First-principles data

Calculations on Co6BSn2 (space group Fm-3m) with DFT (PBEsol) yield a volume per atom of 11.5 Å^3/atom.
With DFT (PBEsol), we obtain for Cs2MgCrH6 (space group P-3m1, #164) a magnetic moment of 0.20 μB/atom.
Calculations on the (110) surface of CaZn2Al2 (space group P4/nmm) (8.3 Å film) with OFR2 (remark: doubtful) yield a mean density of states in a window of roughly ±0.2 eV centred on E_F of 0.465 states/eV per atom.
With DFT-LDA, we obtain for Nb3AgHg (space group Fmm2) a mean density of states in a window of roughly ±0.4 eV centred on E_F of 0.627 states/eV per atom.
Calculations on a neutral Al vacancy in Sc6Al2CN (space group Fm-3m) (40-atom cell) with DFT (PBEsol) yield a mean density of states in a window of roughly ±0.4 eV centred on E_F of 0.584 states/eV per atom.
With HSE06 hybrid DFT, we obtain for MnAlSi (space group Pnma, #62) a computed min. direct gap of 2.253 eV.
Calculations on Ba3Zn2Ge4 (space group C2/m) with DFT (PBEsol) yield a mean density of states in a window of roughly ±0.2 eV centred on E_F of 0.296 states/eV per atom.
Calculations on IrPt2Sn4 (space group R-3m, #166) with HSEsol yield a computed energy band gap of 0.00 eV.